DFT results

Task: estimate the WC result for LaSH [P-6m2] (at 12 GPa).
Answer: hole mass (harmonic mean over directions) 0.390 m_e